| formula | system | functional | remark | ΔBE(Zn 2p) relative to the Zn mean in the defect-free film [eV] |
|---|---|---|---|---|
| low-density amorphous structure of InGaZnO4 at 4.75 grams per cubic centimetre | Zn atom (neighbours O at 1.82, 2.00, 2.02 and 2.04 Å; nearest metal In at 2.77 Å), quenched structure 5, no defects | r2SCAN ΔSCF | not checked against measurements; a learned potential made the glass | 0.07 |